DFT results

With HISS, we obtain for Ca2SnPbAsP (No. 99) ((001)-plane biaxial strain: +1%) a volume of 27.6 Å³ per atom.
With SCAN+rVV10, we obtain for TaWSSe3 (No. 164) (under 6 GPa pressure) a volume of 18.8 Å³ per atom.
Calculations on HfOSe (No. 129) ((110)-plane biaxial strain: -1.5%) with MACE-MPA-0 (machine-learned potential) yield a volume of 14.3 Å³ per atom.
Calculations on In5P2Bi2Sb (No. 5) ((001)-plane biaxial strain: -1.5%) with r²SCAN yield a volume of 31.6 Å³ per atom.